Calculations on BaSrMgPd [No. 160] with r2SCAN+rVV10 yield a volume of 38 Å³/atom.
Calculations on TiNb14Al [No. 123] with r2SCAN meta-GGA yield a colour CIELAB (L*) of 80, a colour CIELAB (a*) of 5, a colour CIELAB (b*) of 3 and a colour CIELAB (C*) of 6.
Calculations on Y2MgCrO6 [No. 2] with HSE06 hybrid DFT yield a calculated band gap of 2.6 eV.
Calculations on FeCo4Ni4 [No. 139] with r2SCAN meta-GGA yield a nearest neighbours (Co–Ni) of 2.44 Å and a nearest neighbours (Fe–Ni) of 2.47 Å.
Calculations on CuMn2O4 [No. 74] with r2SCAN+U yield a mean Bader charge (Cu) of 0.87 e, a mean Bader charge (Mn) of 1.87 e and a mean Bader charge (O) of -1.16 e.
With r2SCAN meta-GGA, we obtain for Lu5Ge3O [No. 140] a net moment of 0.1 μB/atom.
Calculations on BaScSn [No. 129] with r2SCAN meta-GGA yield a largest spin moment within a sphere of 0.47 μB.
With r2SCAN meta-GGA, we obtain for Sc2Pd3Ag3 [P63/mmc] a mean Bader basin volume (Sc) of 10.5 Å³, a mean Bader basin volume (Pd) of 19.1 Å³ and a mean Bader basin volume (Ag) of 18.5 Å³.